crystal & symmetry & functional & result \\
\hline
Al2TaO4(PO4) & P2221 & r²SCAN+rVV10 & V/N 16.3 Å³ per atom \\
Ca$_{2}$TiGeO$_{6}$ & #14 & r²SCAN, of the electrons alone, at long wavelengths & n 2.195; Δn 0.054 \\
TiRuSi & #62 & r²SCAN+rVV10 & density ρ 6.84 g/cm3; energy relative to the most stable decomposition products 58 meV/atom; cohesive energy per atom 6.35 eV per atom; DOS at E$_{F}$ 0.22 per eV per atom \\
K$_{2}$NaBN$_{2}$ & #12 & HSE & net magnetic moment μ 0.00 μB/atom \\